PET-OMat-S (machine-learned potential) gives HfZr4C2N3 [R-3m] (+3.6% uniaxial strain along [0001]) an energy relative to the unstrained structure of 16.63 meV atom⁻¹ and a uniaxial stress (tension positive) of 12.03 GPa. PET-MAD-S 1.6 (machine-learned potential) gives AgCu2AuSn2 [I4mm] (-1% biaxial strain in the (100) plane) an energy relative to the unstrained structure of 1.416 meV atom⁻¹ and an average in-plane stress (tensile positive) of -1.309 GPa.